DFT results

Calculations on the 6-cation-layer CeO₂(100) slab (fluorite, Fm-3m) in vacuum (with 2 H2O taken up on each face per 29 Å² cell) with one-shot HSE06 on r²SCAN+rVV10 orbitals and geometries (remark: the same calculation in r2SCAN+rVV10 missed its lab check) yield a surface formation energy (mean of both faces, relative to the crystal and free H2O at 0 K) of 0.04 J m⁻² and a total-energy change on adsorption per H₂O added to the pristine slab (negative if stabilizing) of -1.354 eV.

With ωB97M-V//ωB97X-D3(BJ), we obtain for the gas-phase abstraction Rh(EtCp)(chd) + H → Rh(cyclo[C(CH2CH2)CHCHCHCH])(chd) + H2 (chd: 1,3-cyclohexadiene) (remark: this method missed its lab check on transition metals' reaction enthalpies) a ΔH_rxn at 298 K of -9.3 kJ mol⁻¹, a ΔG of reaction at 100 °C and 1 bar of -18.4 kJ mol⁻¹, a ΔG of reaction at 200 °C and 1 bar of -21.2 kJ mol⁻¹, a ΔG of reaction at 300 °C and 1 bar of -24.2 kJ mol⁻¹ and a ΔG of reaction at 400 °C and 1 bar of -27.4 kJ mol⁻¹.